First-principles data

A neutral Nb vacancy (site 1 of 2) in CaZrNb2O8 in C2 (24-atom cell, from the pure elements) was studied in vdW-DF (remark: doubtful: it includes the strain energy of another functional's geometry), where its E_f equals 15.5 eV.
Within MACE-MPA-0 (machine-learned potential), the point defect V_Tl^{0} (7-fold site) in hexagonal Tl3Cl2I in P-6m2 (24-atom cell, μ_i = μ_i(pure element)) is found to have an E_f of 1.6 eV.